{"formula": "HfZrO4", "sg": "Pc", "case": "Sc on Hf's site, polar orthorhombic phase, Hf and Zr in alternate (001) planes, charge +1, spin 1, about C1 symmetry, nucleus: O with 2 Zr at 2.06 to 2.14 Å and 1 Hf at 2.15 Å, 2.68 Å from the atom with the most spin", "xc": "PBEsol on HSE06 geometries", "remark": "a lower, rearranged state exists", "a_iso(¹⁷O) [MHz]": -2.19, "uniaxial hyperfine constant b of the oxygen-17 nucleus (A∥ = a + 2b) [MHz]": -6.80, "¹⁷O quadrupole coupling constant [MHz]": 0.86, "net unpaired spin inside the atomic Voronoi polyhedron [electrons]": 0.088}
{"formula": "HfO2", "sg": "Pca21", "case": "interstitial O next to interstitial O, charge -1, spin 1/2, about C1 symmetry, nucleus: O with 1 O at 1.43 Å and 3 Hf at 2.08 to 2.69 Å, part of the defect, 3.0 Å from the atom with the most spin", "xc": "DD-PBE0 on HSE06 geometries", "remark": "this charge is never the stable one; the electron may be partly the host's own", "a_iso(¹⁷O) [MHz]": 0.03, "uniaxial hyperfine constant b of the oxygen-17 nucleus (A∥ = a + 2b) [MHz]": -0.37, "¹⁷O quadrupole coupling constant [MHz]": -17.4, "net unpaired spin inside the atomic Voronoi polyhedron [electrons]": 0.000}
{"formula": "α-Al2O3", "sg": "R-3c, rhombohedral", "case": "Co in an interstitial position (Co_i), charge 0, spin 1/2, about C1 symmetry, nucleus: O with 4 Al at 1.89 to 2.00 Å, 2.37 Å from the atom with the most spin", "xc": "PBEsol on HSE06 geometries", "remark": "this charge is never the stable one", "a_iso(¹⁷O) [MHz]": -27.1, "uniaxial hyperfine constant b of the oxygen-17 nucleus (A∥ = a + 2b) [MHz]": -4.61, "¹⁷O quadrupole coupling constant [MHz]": 1.43, "net unpaired spin inside the atomic Voronoi polyhedron [electrons]": 0.028}
{"formula": "monoclinic ZrO2", "sg": "P2_1/c, monoclinic", "case": "vacancy–Ti defect pair (V_O–Ti_Zr), charge 0, spin 1, on the O site with 3 Zr at a mean 2.09 Å, about C1 symmetry, nucleus: O with 4 Zr at 2.13 to 2.36 Å, 4.38 Å from the atom with the most spin", "xc": "HSE", "a_iso(¹⁷O) [MHz]": -2.71, "uniaxial hyperfine constant b of the oxygen-17 nucleus (A∥ = a + 2b) [MHz]": -1.71, "¹⁷O quadrupole coupling constant [MHz]": -0.75, "quadrupole asymmetry parameter": 0.68, "net unpaired spin inside the atomic Voronoi polyhedron [electrons]": 0.057, "l = 0 projected spin population in the atom's PAW sphere [electrons]": 0.001}